First-principles data

CaHg3As6O18Br2 (P1); G0W0 with the Wannier-Mott model (from r2SCAN) (remark: with the binding by the Wannier-Mott model); theoretical optical gap by G0W0 and the Bethe-Salpeter equation: 3.51 eV
CrNb6O7 (R-3); r²SCAN; largest atomic moment: 2.10 μB; magnetisation: 0.00 T; size of the spin polarisation at Fermi level: 0.00 %; lead of parallel spins over the best other order: -15 meV per magnetic atom